DFT results

| compound | space group | system | theory | remark | result |
|---|---|---|---|---|---|
| an adlayer of CO on Pt(111) | - | 1.29 nm² cell | rev-vdW-DF2 | the surface itself rearranges; a forced packing, past saturation | ΔE_ads per adsorbate (mean, 15.5 nm^-2, negative = exothermic) -0.87 eV |
| gas-phase reaction NbCl5(NCMe) → NbCl5 + MeCN | - | NCMe: acetonitrile | a collision-limit estimate on ωB97M-V//PBE0-D3(BJ) | not checked against measurements | upper bound on log10(k∞/s⁻¹) at 200 °C 9.1; upper bound on log10(k∞/s⁻¹) at 300 °C 10.5; upper bound on log10(k∞/s⁻¹) at 400 °C 11.4 |
| L12 NbRu3 | - | r2SCAN structure | PBEsol + Boltzmann transport with a constant mean free path | the same calculation in r2SCAN missed its lab check | apparent carrier density 1/(e·abs(⟨RH⟩)) at 295 K 7.91 ×10²² cm⁻³; Hall mobility μH at 295 K per nanometer of mean free path 1.63 cm2/V·s |
| bare TiN(100) surface | - | C atom (in C3H8N; bonded to 3 H and C) of the adsorbed product of the step Hf(NEtMe)4 → Hf(NEtMe)3* + NEtMe*, coverage 0.86 per nm² | r²SCAN on r²SCAN+rVV10 geometries | the product may have lower forms; the hole is probably overscreened in this small cell | Bader charge on C in the core-hole state, including the charge of the hole -1.12 e; Bader electron gain ΔN of the adsorbate in response to core ionization (overestimates the transferred charge) 0.64 |
| gas-phase dissociative electron attachment e⁻ + ZrCpMe3 → ZrCpMe2 + CH3⁻ | - | - | r²SCAN-D4//ωB97X-D3(BJ) | not checked against measurements | Eth (thermochemical, 0 K) 3.01 eV |
| rutile titanium dioxide | P42/mnm, tetragonal | Fe substituting for Ti, charge 0, spin 2, about D2h symmetry, nucleus: Fe with 6 O at 1.87 to 2.06 Å, part of the defect and with the most spin | r²SCAN on HSE06 geometries | transition-metal guests' couplings missed their lab check; the orbital term is left out, and may be large | isotropic ⁵⁷Fe hyperfine coupling constant A_iso -11.7 MHz; ⁵⁷Fe dipolar hyperfine parameter A_dip (A∥ = A_iso + 2A_dip) 3.37 MHz |
| Mo_3 on clean Si(100)-p(2×2) with buckled dimers | - | lowest heaped or upright form | r²SCAN+rVV10 | may include a change of the surface itself; an atom lies within the surface | minimum intra-cluster Mo-Mo bond length 2.19 Å; nearest-neighbour distance to surface Si 2.48 Å; Bader net charge on the supported cluster (positive = electron-deficient) 1.17 e; Hirshfeld-partitioned net spin moment on the supported cluster 0.1 μB; adhesion energy from a single-point free-cluster reference at the supported geometry (positive if bound) 9.52 eV |
| germanium | - | Y on a lattice site | r²SCAN with HSE06 band edges | a charge may not be stable; a further charge may be stable; this method missed its lab check | most positive thermodynamically stable charge state 1 e; lowest thermodynamically stable charge state -1 e |